First-principles data

rutile-type VF2, ε_biax = +1% in the (001) plane
functional: TPSS
largest on-site spin moment: 2.683 Bohr magnetons

fluorite-type BaBr2
functional: DFT (PBEsol)
bulk modulus B: 28 GPa
experimental value: BaBr2 (Pnma): bulk modulus 38.6 GPa

In2PCl [R-3m]
functional: PET-OMat-S (machine-learned potential)
stiffness matrix element C11: 45.70 GPa
stiffness matrix element C12: 26.22 GPa
stiffness matrix element C13: 24.27 GPa
stiffness matrix element C33: 48.78 GPa
stiffness matrix element C44: -1.96 GPa

NbWCr2N2 [P4/nmm]
functional: MACE-MPA-0 (machine-learned potential)
volume per atom: 11.0 Å³/atom

cubic TiCaO3 [Pm-3m], ε_biax = +2% in the (001) plane
functional: vdW-DF-cx
theoretical minimum vertical band gap: 2.218 eV
experimental value: unstrained TiCaO3 (orthorhombic perovskite, Pnma): smallest direct gap 3.5 eV (Gamma-Gamma, approximate)

Nb3TaAs2P2 [Cm], ε_biax = +1% in the (001) plane
functional: DFT (PBEsol)
strain energy Es: 2.979 meV per atom
average in-plane stress (tensile positive): 3.068 GPa

WNbAgO6 [R3]
functional: DFT (PBEsol)
theoretical E_gap: 1.87 eV

NbZrSrBaO6 [P4mm]
functional: DFT-LDA
formation energy from the elements: -3.57 eV/atom

ZrHfN2 [P4/mmm], +2.4% (001) biaxial strain, out-of-plane dimension fixed
functional: DFT (PBEsol)
density of states within about 0.2 eV of the Fermi energy: 0.325 states/eV per atom
average Fermi velocity: 9.737 10⁵ m/s
strain energy Es: 25.98 meV per atom
average in-plane stress (tensile positive): 14.62 GPa

Cs2SnI6 [Fm-3m]
functional: r²SCAN+SOC
lowest optical phonon frequency at Γ (imaginary shown as negative): 12.09 cm-1

Nb2AlLaO8 [C2]
functional: DFT (PBE)
theoretical minimum vertical band gap: 2.563 eV

Si2GeSn [P-4m2], ε_biax = -0.5% in the (110) plane
functional: r2SCAN meta-GGA
strain energy Es: 0.560 meV per atom
average in-plane stress (tensile positive): -0.686 GPa

Ga6NP5 [C222]
functional: mBJ
theoretical E_gap: 1.69 eV

Cu2InScO4 [P312]
functional: DFT (PBE)
volume per atom: 13.6 Å³/atom

TiWO4 [Cmmm], under uniaxial strain of +1.5% in the [001] direction
functional: DFT (PBE)
electronic DOS g(EF): 0.660 states/eV per atom
strain energy Es: 1.948 meV per atom
uniaxial stress (tension positive): 3.770 GPa

GaN
functional: GW (G0W0 from PBE)
theoretical E_gap: 2.91 eV
experimental value: band gap 3.4 eV (bulk)